1. isolated Mn adatom on the bare InP(110) surface: r2SCAN+rVV10 (remark: the adatom is metastable, as it's lower once it enters or rearranges the surface) distance to the nearest P atom (at its lowest site) 2.59 Å, height above the clean surface's outermost atom (at its lowest site) 0.27 Å, Bader charge (at its lowest site) 0.82 e, magnitude of its Hirshfeld spin moment (at its lowest site) 4.59 μB